First-principles data

HSE06-D3(BJ)//r2SCAN+rVV10 run on a-SiO₂ with an OH site density of 4.1 sites/nm², RuO4 adsorbed on a full inhibitor layer of butyltrihydroxysilane (bound by Si(nBu)(OH)3 + H* → SiC4H11O2* + H2O; 2.8 per nm²), 1.45 nm² cell (remark: not checked against measurements; one patch of a glass that a learned potential made; the slab has a lower form) finished: adsorption energy for molecular (undissociated) adsorption, negative if favorable = -0.48 eV